Calculated properties

[PBEsol ΔSCF on r2SCAN+rVV10 geometries] aminated monoclinic HfO2(001) (bridging NH2: 3.8 nm⁻², bridging OH: 3.8 nm⁻²), surface O atom (bonded to 2 Hf, and to B of the adsorbate; 0.3 Å below the adsorbate-free surface's top heavy atom) beside intact adsorbed BF3, surface concentration Γ = 0.95 nm⁻² (remark: its lab check passed, but had no case like this; the surface is metastable, as it has a lower form): BE(O 1s) relative to E_vac of the surface prior to adsorption (single-line experimental calibration) = 535.78 eV, ΔBE(O 1s) vs. the substrate peak = 0.96 eV